Calculated properties

With PBEsol, we obtain for SnSi6C7 (Imm2) a V/N of 11.0 A^3/atom. Calculations on BaAg2GeS3Se (P2_1) (-1% (100) biaxial strain) with HSE06 yield a V/N of 24.7 A^3/atom. Calculations on Pt2Pd3Si4 (P3m1) with r2SCAN+rVV10 yield a V/N of 16.0 A^3/atom. Calculations on IrGe4 (P3_121) (+2% strain applied along the [11-20] axis) with SevenNet-l3i5 (machine-learned potential) yield a V/N of 18.1 A^3/atom.